PBEsol predicts that BaPd2Au4 (I4/mmm) has a V/N of 19.2 A^3/atom. N12 predicts that a neutral Si vacancy in Fe₆BSi₂ (P31m) (pure-element reservoirs, 27-atom supercell) (remark: doubtful: it includes the strain energy of another functional's geometry) has an E_f of 3.61 eV. PBEsol predicts that a nanosheet of Cu₂Sb₂Se₅ has a work function of 5.36 eV. r²SCAN predicts that the (100) surface of CdHg4SeTe4 (Imm2) (9.1 Å film) has a mean NN distance of 2.734 Å, a separation of the film's two opposite outermost atomic planes of 7.724 Å and a closest atom–atom distance of 2.617 Å. LDA gives a neutral O vacancy (site 2 of 4) in α-NbO₂ (I4₁/a) (cell size N_atoms = 48) a computed energy separation between the highest filled and lowest empty states of 0.122 eV. PBEsol predicts that a (010) slab of Sn₆Au₂NiPd (P2₁/c) (film 6.4 angstroms in thickness) has a work function of 4.23 eV. PBEsol predicts that a neutral Ga vacancy (site 3 of 3) in AlGa₃Y₄ (Pmm2) (cell size N_atoms = 32) has an electronic DOS in a window of about ±0.4 eV centered on the Fermi energy of 0.920 states/eV per atom. PBEsol predicts that a (010) slab of Nb₃Ti₂N₅ (C2/m) (film 8.6 angstroms in thickness) has a specific surface energy of 1.39 J m-2. HSE06 gives a (010) slab of MoNb₂HfC₄ (C2/m) (film 4.7 angstroms in thickness) a computed E_gap of 0.00 eV. MS1 predicts that the (110) surface of In4PAs3 (Pmn21) (8.3 Å film) has an ionization potential of 4.95 eV. HSE06 predicts that a (010) slab of Al₆Cu₂NiPt (Cm) (film 6.2 angstroms in thickness) has a computed E_gap of 0.00 eV. r²SCAN gives a (110) slab of YGe₃ (Cmcm) (film 3.9 angstroms in thickness) a computed E_gap of 0.00 eV. r²SCAN gives Zn replacing Fe (site 4 of 5) in Co₃Fe₅B₄ (Cm) (1 out of 15) a substitution energy of 1.01 eV. r²SCAN gives a (110) slab of Rh₄VMg₃ (P4/mmm) (film 6.5 angstroms in thickness) a specific surface energy of 1.84 J m-2. r²SCAN predicts that Ti₆C₃N₂ (C2/m) has a closest atom–atom distance of 2.027 Å. PBEsol gives Hg₂CdSe₃ (Cmc2₁) a bulk modulus K of 51 GPa. rev-vdW-DF2 gives WNb₂HfC₃ (R3m) an electronic DOS in a window of about ±0.4 eV centered on the Fermi energy of 0.367 states/eV per atom. PET-OMat-S (machine-learned potential) predicts that CoRh₂Ti (C2/m) has a bulk modulus K of 191 GPa. LDA predicts that a (001) slab of RhCa₂N₂ (I4/mmm) (film 12.2 angstroms in thickness) (remark: doubtful: it includes the strain energy of another functional's geometry) has a specific surface energy of 1.02 J m-2. MACE-MPA-0 (machine-learned potential) predicts that Sn₂PdAg₃Zr₂ (Pn3̄m) has a bulk modulus K of 113 GPa. PBEsol gives N substituting for C (site 1 of 2) in Mo2C (P-31m) (1 in 9) a substitution energy of -0.81 eV. r²SCAN predicts that a neutral C vacancy (site 3 of 5) in Ta3TiVC5 (R3m) (40-atom cell) has an average outward movement of the atoms coordinating the defect site of 0.063 Å and a maximum change in position of a host atom of 0.114 Å. r²SCAN predicts that Ag₄TeSe₅ (I4/m) has a formation energy of -0.08 eV atom⁻¹. HSE06 predicts that a (110) slab of Sc₄GeTe₄ (C2/m) (film 15.1 angstroms in thickness) has a computed direct gap E_g,dir of 0.694 eV. PBEsol predicts that a (010) slab of PbSbO₂I (P2₁/m) (film 10.6 angstroms in thickness) has a specific surface energy of 0.32 J m-2. PBEsol gives Fe substituting for Cu in Au3Cu2 (I4/mmm) (1 in 10) a substitution energy of 0.78 eV. PBEsol predicts that a (100) slab of Mn₂Ge (I4/mmm) (film 8.8 angstroms in thickness) has a magnetic moment of 1.46 μB per atom. PBEsol gives MnBa₂O₄ (I4/mmm) (remark: not the ground state) an electronic DOS in a window of about ±0.2 eV centered on the Fermi energy of 0.166 states/eV per atom, a spin polarization P close to the Fermi level of 99.79 % and a largest local magnetic moment (spin contribution) of 2.476 μB. HSE06 gives a (110) slab of SnAg₅Mg₄ (P4/mmm) (film 7.2 angstroms in thickness) an electronic DOS in a window of about ±0.2 eV centered on the Fermi energy of 0.353 states/eV per atom. OFR2 gives a neutral O interstitial in NiGaSn (F-43m) (24-atom cell, from the pure elements) (remark: doubtful: it includes the strain energy of another functional's geometry) an E_f of 1.18 eV. HSE06 predicts that Al replacing Ga (next to 1 Ga, 1 S and 2 Te) in a sheet of Ga₃TeSeS (8.33% Al substitution) has a computed largest gap near E_F of 2.302 eV and a computed energy separation between the highest filled and lowest empty states of 2.302 eV. r²SCAN gives a neutral F vacancy (site 5 of 5) in Pd₂F₅ (P1̄) (cell size N_atoms = 28) an average outward movement of the atoms coordinating the defect site of -0.097 Å and a maximum change in position of a host atom of 0.259 Å.